Computed values

Compound, Space group, Case, Functional, Remark, Result
BaZn₂Sb₂, #62, (010) surface plane, r2SCAN+rVV10, -, surface formation energy 0.65 J/m²
orthorhombic perovskite gadolinium orthogallate, -, -, r2SCAN, -, ρ 8.14 g cm⁻³; formation energy ΔE_cp relative to the most competing phases 24 meV atom⁻¹; cohesive energy E_c 6.02 eV atom⁻¹
Bi4Te3S3, R3m, -, r2SCAN, -, r2SCAN electronic dielectric constant 16.83
La₃AlCl₃, #221, -, r2SCAN+rVV10, -, bulk modulus K 47 GPa
C6Te2F12, P21/c, (10-1) surface, r2SCAN+rVV10, -, surface formation energy 0.13 J/m²
LiSi₂N₃, #36, (010) surface plane, r2SCAN, -, surface formation energy 2.12 J/m²
Li₃CoMn₂O₆, #5, -, r2SCAN, -, magnetization M 0.00 μ_B/atom
In31MoO32, I4mm, -, r2SCAN, -, rigidity modulus 27 GPa; Young's modulus E 74 GPa
Sc₂TeS₂, #71, -, "the study of doping limits (r2SCAN, against HSE06's band edges)", -, "n-type Fermi-level limit below E_C -0.22 eV; p-type doping limit above the VBM 0.42 eV; min(n-type doping limit below CBM, p-type doping limit above VBM) -0.22 eV"
YZr₄N₄, #12, slab: large, r2SCAN, −3.07 eV on another face, ΔE_ads(OH) at the r²SCAN level -1.871 eV
C₆ON₄, #14, -, DD-RSH-CAM, -, computed electronic band gap 8.17 eV
PdTe₂ (palladium ditelluride), #164, (0001) surface plane, rev-vdW-DF2, -, surface formation energy 0.38 J/m²
L12-ordered Cu₃Ag, -, temperature: 1600, "PET-MAD, by classical dynamics at 300 K", -, α_L(300 K) from MD with a universal MLIP 20.1 ×10⁻⁶ K⁻¹
rhombohedral Ba₂BiSbO₆, -, -, HSE06, -, computed electronic band gap 2.87 eV
Cd₄ZnS₅, #160, -, r2SCAN, -, hydrogenic donor ionization energy E_D 28.5 meV; orbit radius of a donor electron in the hydrogenic model 27.4 angstrom; ε_static (point-charge screening) 9.2
NbGe, #62, (210) surface plane, r2SCAN, -, surface formation energy 0.74 J/m²